DFT results

amorphous In-Zn oxide (In:Zn = 1:2), O atom (bonded to 1 In and 3 Zn; 3.59 Å from the defect) at an O vacancy (charge +2; the missing O was bonded to 1 In and 3 Zn; nearest metals Zn at 1.8 Å, In at 2.5 Å, Zn at 2.5 Å, Zn at 2.6 Å and In at 3.3 Å) by r2SCAN (remark: not checked against measurements; a learned potential made the glass; includes a lasting rearrangement of the glass; without the cell's charged background, about 0.2 eV higher per unit of positive charge; with the core hole its sign may differ) => ΔEB(O 1s, initial state) with respect to the pristine-film O average 0.08 eV, O 1s binding energy shift in the initial-state approximation, relative to the same atom without the defect 0.05 eV
indium gallium oxide (amorphous, 2 In per 1 Ga), O atom (bonded to 3 In; 2.93 Å from the defect) at an O vacancy holding one H (charge +1; as H on metal; the missing O was bonded to 1 In and 2 Ga; nearest metals Ga at 1.9 Å, Ga at 2.5 Å, In at 2.6 Å, In at 2.9 Å and Ga at 3.6 Å) by r2SCAN (remark: not checked against measurements; a learned potential made the glass; without the cell's charged background, about 0.2 eV higher per unit of positive charge; with the core hole its sign may differ) => ΔEB(O 1s, initial state) with respect to the pristine-film O average -0.45 eV, O 1s binding energy shift in the initial-state approximation, relative to the same atom without the defect 0.13 eV